1. NbSnPtS$_{6}$ (niobium tin platinum sulfide) [P3m1, #156], neutral native tin interstitial (Sn$_{\mathrm{i}}$), 36-atom supercell: TASK DOS within ~0.4 eV of E$_{F}$ 0.207 states/eV per atom
2. ZrTiAs$_{2}$Te$_{2}$ [Imm2, #44]: LDA DOS within ~0.4 eV of E$_{F}$ 0.242 states/eV per atom
3. Mo4ReS5Se5 [P1], As substituting for Se (site 4 of 5), 1 in 10: LDA (remark: doubtful: the cells may differ in a second way, such as a distortion that only some of them made, so their differences needn't come from the stated change) DOS within ~0.4 eV of E$_{F}$ 0.172 states/eV per atom, total spin moment m$_{s}$ of the cell 0.002 μ_B, maximum spin magnetic moment on a single atom 0.001 μ_B
4. YIn$_{7}$ intermetallic [Fm-3m, #225], neutral interstitial oxygen (O$_{\mathrm{i}}$), 32-atom supercell: LDA DOS within ~0.4 eV of E$_{F}$ 0.478 states/eV per atom
5. Pd$_{3}$In$_{7}$ intermetallic [Im-3m, #229], nickel incorporated on the palladium sublattice (Ni$_{\mathrm{Pd}}$), 1 out of 12: r2SCAN+rVV10 DOS within ~0.4 eV of E$_{F}$ 0.218 states/eV per atom
6. C14 TaCo$_{2}$ [P6$_{3}$/mmc, #194], molybdenum incorporated on the tantalum sublattice (Mo$_{\mathrm{Ta}}$), 1 out of 12: r2SCAN DOS within ~0.4 eV of E$_{F}$ 1.177 states/eV per atom, spin polarisation near the Fermi level -16.80 %, total spin moment m$_{s}$ of the cell 39.06 μ_B, maximum spin magnetic moment on a single atom 1.712 μ_B
7. La5Ru2Ga [Fmmm]: rev-vdW-DF2 DOS within ~0.4 eV of E$_{F}$ 0.868 states/eV per atom
8. V$_{3}$Rh$_{5}$ intermetallic [Amm2, #38], neutral vanadium on the rhodium site (site 3 of 3), 32-atom supercell: r2SCAN+D3(BJ)-ATM (remark: doubtful: a missing or small moment may come from starting with too little spin, or none) DOS within ~0.4 eV of E$_{F}$ 1.007 states/eV per atom
9. Hf₃SSeTe₄ [#156], neutral Hf monovacancy (next to 3 S), 36 atoms per supercell: rev-vdW-DF2 (remark: doubtful: the cell, or its vacuum, may be too small for this result) DOS within ~0.4 eV of E$_{F}$ 0.246 states/eV per atom
10. LaRhZn$_{11}$ intermetallic [P-1, #2]: r2SCAN DOS within ~0.4 eV of E$_{F}$ 0.347 states/eV per atom
11. ZrTaMo$_{2}$S$_{8}$ (zirconium tantalum molybdenum sulfide) [P-6m2, #187]: vdW-DF-C09 DOS within ~0.4 eV of E$_{F}$ 0.285 states/eV per atom
12. GeSi13C2 [Cm], Ga substituting for Si (site 1 of 10), 1 in 26: MGGAC DOS within ~0.4 eV of E$_{F}$ 0.101 states/eV per atom